DFT results

We ran r2SCAN on rhombohedral LuAl₃O₆ in #146 and found that its formation energy is -3.37 eV per atom.
When CaAgP in P63/mmc is calculated with PET-OMAD-S (machine-learned potential), the bulk modulus is 66 GPa.
When cubic SrLaAgAl in #216 is calculated with LAK, the density of states within about 0.2 eV of the Fermi level is 0.711 states/eV per atom and the mean Fermi velocity is 3.917 10⁵ m/s.
We ran PET-MAD-S 1.6 (machine-learned potential) on orthorhombic In₃Ga₂AsP₄ in #44 and found that its lowest optical phonon at the zone centre (negative if imaginary) is 48.95 cm⁻¹, its mean lattice thermal conductivity at 300 K is 20.40 W/(m K) and its mean lattice thermal conductivity at 300 K with a single isotope of each element is 20.64 W/(m K).
When SrMn2P2 in P-3m1 (on the lattice of CaMn2P2) is calculated with LDA+U, the magnetic moment is 0.51 μB per atom.
We ran r2SCAN+D3(BJ) on trigonal HfSn₃SSe₇ in #156 ((0001) plane strained biaxially by -1.2%) and found that its volume is 25.2 Å³ per atom.
We ran r2SCAN+D3(BJ) on trigonal Sn₃S₅Se in #157 ((0001) plane strained biaxially by -1.5%) and found that its strain normal to the (0001) plane is 1.126 %.
When cubic ZrCoNi₄ in #216 (at 2.5 GPa) is calculated with r2SCAN, the volume is 12.2 Å³ per atom.
When orthorhombic GaAl₃Sb₃As in #25 is calculated with vdW-DF3-opt1, the volume is 27.5 Å³ per atom.
We ran r2SCAN+D3(BJ) on trigonal HfPt₄Se₉Te in #156 (+2.4% (0001) biaxial strain, out-of-plane dimension fixed) and found that its lowest optical phonon at the zone centre (negative if imaginary) is 13.65 cm⁻¹.
When trigonal CaSWO₆ in #143 is calculated with rMS-RPBEl, the hole mass (harmonic mean over directions) is 6.041 m_e.
When chalcopyrite AgAlS₂ ((001) plane strained biaxially by +1.2%) is calculated with r2SCAN, the lowest optical phonon at the zone centre (negative if imaginary) is 36.43 cm⁻¹, the mean lattice thermal conductivity at 300 K is 1.169 W/(m K), the lattice thermal conductivity across the c axis at 300 K is 1.219 W/(m K), the lattice thermal conductivity along the c axis at 300 K is 1.068 W/(m K) and the mean lattice thermal conductivity at 300 K with a single isotope of each element is 1.173 W/(m K).
We ran PBEsol on rhombohedral YNi₂Ga in #166 and found that its lowest optical phonon at the zone centre (negative if imaginary) is 113.9 cm⁻¹, its resistivity from phonons at 300 K (in the basal plane) is 9.933 μΩ cm, its resistivity from phonons at 300 K (along c) is 29.20 μΩ cm, its electron-phonon coupling constant λ is 0.355 and its electrons' mean free path at 300 K is 7.499 nm.
When monoclinic BaSrGe₄As₄ in #10 is calculated with r2SCAN+rVV10, the lowest optical phonon at the zone centre (negative if imaginary) is 60.26 cm⁻¹.
When hexagonal La₂Zn₂GeSn in #187 is calculated with HSE06, the density of states within about 0.2 eV of the Fermi level is 0.546 states/eV per atom, the shear modulus (Hill average) is 51.85 GPa, the Young's modulus (Hill average) is 124.5 GPa, the elastic constant C11 is 155.5 GPa, the elastic constant C12 is 43.28 GPa and the elastic constant C13 is 35.03 GPa.
When hcp Mg in P63/mmc (-3.6% uniaxial strain along [11-20], other dimensions held) is calculated with EAM (force field), the energy relative to the unstrained cell is 5.661 meV/atom and the uniaxial stress, positive in tension is -2.056 GPa.
When trigonal BaLaZn₂Si₂ in #164 ((0001) plane strained biaxially by +2%) is calculated with r2SCAN, the strain normal to the (0001) plane is -1.250 %.
When tetragonal SrGaAlS₄ in #125 is calculated with r2SCAN, the density is 3.115 g/cm³, the mean distance to the nearest neighbour is 2.390 Å, the lattice constant a is 7.485 Å, the lattice constant c is 5.947 Å and the mean distance from the S site to its 2 nearest neighbours is 2.276 Å.
When rhombohedral BaSrCuGa in #160 is calculated with PBEsol, the resistivity times mean free path, ρλ (in the basal plane) is 33.21 10⁻¹⁶ Ω m², the Poisson's ratio (Hill average) is 0.317, the longitudinal speed of sound in a polycrystal is 2.466 km/s, the transverse speed of sound in a polycrystal is 1.276 km/s and the elastic Debye temperature is 131.3 K.
When rhombohedral Hf₂ZrN₂ in #166 is calculated with WC, the density of states within about 0.2 eV of the Fermi level is 0.363 states/eV per atom.
When triclinic CuSnF₆ in #2 (-4.5% [010] uniaxial strain, lateral dimensions fixed) is calculated with CHGNet 0.3.0 (machine-learned potential) (remark: without LO-TO splitting), the highest zone-center phonon is 538 cm⁻¹.
We ran HSE06+BSE on PbBiO2F in P21/m (+0.75% uniaxial strain along [001]) and found that its refractive index at 589 nm with excitons is 2.420.
We ran B3PW91 on tetragonal Zn₂GeTe₄ in #121 (uniaxially strained by -0.75% along [100]) and found that its calculated smallest direct gap is 2.099 eV.
We ran r2SCAN+rVV10 on hexagonal BN in #187 and found that its density is 2.357 g/cm³, its mean distance to the nearest neighbour is 1.445 Å, its lattice constant a is 2.502 Å, its lattice constant c is 6.449 Å and its shortest distance from B to another atom is 1.445 Å. Measurements on it find a = 2.504, c = 6.661 Å (α, hexagonal). Measurements on BN (zincblende, F-43m) find a density of 3.45 g/cm³ (298 K).
When orthorhombic Sc₃Bi₂Se in #71 is calculated with AM05, the density of states within about 0.2 eV of the Fermi level is 0.422 states/eV per atom.
We ran r2SCAN on tetragonal BaSe₂S in #113 (uniaxially strained by -3% along [100]) and found that its lowest optical phonon at the zone centre (negative if imaginary) is 64.64 cm⁻¹.
When tetragonal Cu₂MgSiTe₄ in #121 is calculated with PET-OMat-S (machine-learned potential), the volume is 28.4 Å³ per atom.
When InScGe2O7 in C2 is calculated with HSE06+BSE, the refractive index at 589 nm with excitons is 2.019.
When tetragonal AgCaAsS₄ in #82 is calculated with r2SCAN, the density is 3.280 g/cm³, the mean distance to the nearest neighbour is 2.319 Å, the lattice constant a is 5.544 Å, the lattice constant c is 11.57 Å and the mean distance from the Ca site to its 4 nearest neighbours is 2.730 Å.
We ran r2SCAN on tetragonal AgZn₂AlS₄ in #121 (remark: doubtful) and found that its lattice thermal conductivity across the c axis at 300 K is 4.850 W/(m K).
We ran PBEsol on tetragonal Ta₃Cr in #123 ((100) plane strained biaxially by -1%) and found that its volume is 15.9 Å³ per atom.
We ran PBEsol on K4Sr4AsPBi2 in I4mm and found that its lowest optical phonon at the zone centre (negative if imaginary) is -25.97 cm⁻¹.